When intermetallic Ca$_2$Pd$_5$Au$_2$In in P4/mbm is calculated with r2SCAN meta-GGA, the permittivity at 633 nm (ε1) is -2.0 and the permittivity at 633 nm (ε2) is 15. We ran r2SCAN meta-GGA on Ca2Au6Ge in P-3m1 and found that its states at Fermi level with spin-orbit coupling is 0.34 per eV per atom. We ran r2SCAN+U on K$_2$CoN$_2$O$_4$Cl$_2$ in P$\bar{1}$ and found that its electrons per atom (filled shells, Cl 3p) is 5.7, its band centre from the valence band top (filled shells, Cl 3p) is -1.87 eV, its electrons per atom (filled shells, O 2p) is 4.4 and its band centre from the valence band top (filled shells, O 2p) is -4.29 eV. We ran r2SCAN meta-GGA on calcium plutonium oxide (CaPu$_4$O$_{12}$) in C2/m and found that its electron mass (along b) is 2.5 m_e.